DFT results

1. ordered CdS$_{0.8}$Se$_{0.2}$ (Cm), (010) plane strained biaxially by +3%: PBE0@PBE theoretical minimum direct band gap 2.152 eV
2. SrTiO$_3$ (strontium titanate) (Amm2): LDA theoretical minimum direct band gap 2.224 eV; vs lab value: SrTiO3 (cubic perovskite, Pm-3m): smallest direct gap 3.75 eV